Computed values

crystal & symmetry & system & functional & result \\
\hline
Sn$_3$Se$_4$ & C2/m, No. 12 & at 4.5 GPa & PBEsol & volume per atom 25.0 Å^3/atom \\
BaAuZn$_2$Ge & I4mm, No. 107 & - & MACE-MPA-0 (machine-learned potential) & C$_{44}$ 31.90 GPa; Poisson's ratio (Voigt–Reuss–Hill average) 0.327; polycrystalline longitudinal elastic wave velocity v$_l$ 3.360 km/s; aggregate shear-wave velocity V$_S$ 1.704 km/s; elastic Debye temperature θ$_D$ 201.0 K \\